Computed values

formula  space group  case  functional  result
Ca$_{3}$Cu$_{2}$Zn$_{2}$P$_{4}$  P$\bar{3}$m1, #164  -  vdW-DF2  enthalpy of formation -0.9 eV/atom
La$_{2}$CoCuO$_{6}$  R$\bar{3}$, #148  -  r²SCAN  largest local magnetic moment (spin contribution) 1.451 μB
scheelite-type SmAsO$_{4}$  -  (001) biaxial strain, ε = +0.8%  GGA-PBEsol  net spin moment 0.8 μB/atom
Si$_{4}$CSn$_{3}$  R3m, #160  P = 3 GPa  DFT-LDA  calculated band gap 0.0 eV
AuSb2  Fm-3m  on the lattice of AuAl2  AM05  DOS near E$_{F}$ (about ±0.2 eV) 0.468 states/eV per atom; average electron speed at the Fermi level 9.642 10⁵ m/s
Ag$_{2}$SnSiTe$_{4}$  Fmm2, #42  -  GGA-PBEsol  calculated band gap 0.0 eV
Nb$_{6}$Cu$_{7}$  R$\bar{3}$m, #166  -  GGA-PBEsol  calculated band gap 0.0 eV
Zr3NbFe2  P4/mmm  -  HSE  enthalpy of formation 0.2 eV/atom